Simulation summary

r2SCAN+rVV10 gives bis(tert-butylimido)bis(dimethylamido)molybdenum adsorbed on a-HfO$_2$ slab with 6.7 surface OH per nm² (2.39 nm² of surface per supercell) (remark: one patch of a glass that a learned potential made) a change in the cell's dipole moment on adsorption (positive if its positive end points outward) of 0.63 e Å, a zero-point correction to the adsorption energy, ΔE$_{ZPE}$ of 0.15 eV and a molar entropy of adsorption (harmonic) at 250 °C and 1 bar of -299 J/(mol K).
r2SCAN+rVV10 predicts that H2 adsorbed on TiN(111), with a full layer of O in the places of the next N, and H on one O in three, carrying the product of O-H* + Ru(tmm)(CO)3 → O-Ru(CO)3(tmm·H)* (0.93 nm² of surface per supercell) (remark: the precursor's own reaction is doubtful; the reference surface relaxed to a lower form) has a change in the cell's dipole moment on adsorption (positive if its positive end points outward) of 0.00 e Å, a Δφ on adsorption of 0.01 eV, a zero-point correction to the adsorption energy, ΔE$_{ZPE}$ of 0.07 eV and a molar entropy of adsorption (harmonic) at 250 °C and 1 bar of -82 J/(mol K).